## orthorhombic ordered Mg0.75Zn0.25Se (Pmn21, orthorhombic), Li on the Mg site
the study of a defect (r2SCAN+rVV10, along one configuration coordinate) results
acceptor emission bandwidth at RT: 0.45 eV
Huang-Rhys factor of the defect: 26.5

## orthorhombic RbLaZnTe3 (Cmcm, orthorhombic), Li on the Zn site
DFT (r2SCAN) results
acceptor emission bandwidth at RT: 0.43 eV

## tetragonal LiSrMgGaSe4 (I-4, tetragonal), As on the Se site
the study of a defect (r2SCAN, along one configuration coordinate) results
acceptor emission bandwidth at RT: 0.42 eV
Huang-Rhys factor of the defect: 23.7

## Al2PI2Br (I-42d), Te on I's site
the study of a defect (r2SCAN, along one configuration coordinate) results
acceptor emission bandwidth at RT: 0.38 eV
Huang-Rhys factor of the defect: 15.1

## rhombohedral (S12)(CO2) (R-3m, rhombohedral), P on the S site
the study of a defect (r2SCAN+rVV10, along one configuration coordinate) results
acceptor emission bandwidth at RT: 0.26 eV
Huang-Rhys factor of the defect: 8.4

## hexagonal Zn3RuI8 (P63mc, hexagonal), Li on the Zn site
the study of a defect (r2SCAN+rVV10, along one configuration coordinate) results
acceptor emission bandwidth at RT: 0.22 eV

## wurtz-stannite Ag2CdGeS4, Pd on the Ag site
the study of a defect (r2SCAN+rVV10, along one configuration coordinate) results
acceptor emission bandwidth at RT: 0.25 eV
Huang-Rhys factor of the defect: 6.1

## monoclinic Ga2S3 (Cc), P on S's site
the study of a defect (r2SCAN, along one configuration coordinate) results
acceptor emission bandwidth at RT: 0.37 eV
Huang-Rhys factor of the defect: 10.4

## trigonal SrCuZnGaS4 (P31, trigonal), P on the S site
the study of a defect (r2SCAN, along one configuration coordinate) results
acceptor emission bandwidth at RT: 0.29 eV
Huang-Rhys factor of the defect: 8.7

## orthorhombic Se2S6 (Fddd, orthorhombic), As on the Se site
the study of a defect (r2SCAN+rVV10, along one configuration coordinate) results
acceptor emission bandwidth at RT: 0.23 eV
Huang-Rhys factor of the defect: 6.6

## wurtzite-stannite Cu2ZnSiSe4, Ni on the Cu site
the study of a defect (r2SCAN, along one configuration coordinate) results
acceptor emission bandwidth at RT: 0.18 eV

## hexagonal ordered AlAs0.25P0.75 (P63mc, hexagonal), Si on the P site
the study of a defect (r2SCAN+rVV10, along one configuration coordinate) results
acceptor emission bandwidth at RT: 0.26 eV
Huang-Rhys factor of the defect: 4.7

## monoclinic BaPbS2 (P21/c, monoclinic), K on the Ba site
the study of a defect (r2SCAN, along one configuration coordinate) results
acceptor emission bandwidth at RT: 0.37 eV
Huang-Rhys factor of the defect: 17.0

## orthorhombic Sr3SnTe4 (Cmmm, orthorhombic), Na on the Sr site
the study of a defect (r2SCAN, along one configuration coordinate) results
acceptor emission bandwidth at RT: 0.31 eV
Huang-Rhys factor of the defect: 23.5

## tetragonal ScTaCo2Sb2 (I-42d, tetragonal), Fe on the Co site
the study of a defect (r2SCAN, along one configuration coordinate) results
acceptor emission bandwidth at RT: 0.21 eV
Huang-Rhys factor of the defect: 4.9

## tetragonal CuMg4Zn4Be6AlTe16 (I-4, tetragonal), Li on the Be site
the study of a defect (r2SCAN, along one configuration coordinate) results
acceptor emission bandwidth at RT: 0.19 eV

## tetragonal MgBeTe2 (I-42d, tetragonal), Sb on the Te site
the study of a defect (r2SCAN+rVV10, along one configuration coordinate) results
acceptor emission bandwidth at RT: 0.32 eV
Huang-Rhys factor of the defect: 8.7

## tetragonal In2AlAs3 (I-4m2, tetragonal), Ge on the As site
the study of a defect (r2SCAN+rVV10, along one configuration coordinate) results
acceptor emission bandwidth at RT: 0.16 eV

## hexagonal AgPb3SiSe4Br3 (P63, hexagonal), As on the Se site
DFT (r2SCAN) results
acceptor emission bandwidth at RT: 0.38 eV

## tetragonal NaCuZnSiS4 (I-4, tetragonal), Ni on the Cu site
the study of a defect (r2SCAN, along one configuration coordinate) results
acceptor emission bandwidth at RT: 0.31 eV
Huang-Rhys factor of the defect: 8.1

## monoclinic Li2HgAl2S5 (C2, monoclinic), P on the S site
the study of a defect (r2SCAN, along one configuration coordinate) results
acceptor emission bandwidth at RT: 0.44 eV
Huang-Rhys factor of the defect: 12.9

## tetragonal Li4Ca2Cu6As4S13 (I-42m, tetragonal), Ni on the Cu site
the study of a defect (r2SCAN, along one configuration coordinate) results
acceptor emission bandwidth at RT: 0.36 eV
Huang-Rhys factor of the defect: 19.0

## rhombohedral Sr3Po2Br2 (R-3m, rhombohedral), Rb on the Sr site
the study of a defect (r2SCAN+rVV10, along one configuration coordinate) results
acceptor emission bandwidth at RT: 0.37 eV
Huang-Rhys factor of the defect: 28.2

## orthorhombic CuBe2BS4 (Pmn21, orthorhombic), Ni on the Cu site
the study of a defect (r2SCAN, along one configuration coordinate) results
acceptor emission bandwidth at RT: 0.30 eV
Huang-Rhys factor of the defect: 4.5

## trigonal SiOSe3 (P31, trigonal), N on the O site
the study of a defect (r2SCAN+rVV10, along one configuration coordinate) results
acceptor emission bandwidth at RT: 0.34 eV
Huang-Rhys factor of the defect: 9.9

## cubic K3Ca12Bi4Se3Br9 (Pm-3n, cubic), Na on the Ca site
the study of a defect (r2SCAN, along one configuration coordinate) results
acceptor emission bandwidth at RT: 0.35 eV
Huang-Rhys factor of the defect: 16.3

## monoclinic ordered Hf0.5Zr0.5OSe (P21, monoclinic), N on the O site
the study of a defect (r2SCAN, along one configuration coordinate) results
acceptor emission bandwidth at RT: 0.39 eV
Huang-Rhys factor of the defect: 16.0

## LiAl2AsS2 (I-4m2), Ge on As's site
the study of a defect (r2SCAN+rVV10, along one configuration coordinate) results
acceptor emission bandwidth at RT: 0.38 eV
Huang-Rhys factor of the defect: 9.4

## monoclinic LiMg2CdAlS5 (C2, monoclinic), Ag on the Cd site
the study of a defect (r2SCAN+rVV10, along one configuration coordinate) results
acceptor emission bandwidth at RT: 0.37 eV
Huang-Rhys factor of the defect: 9.4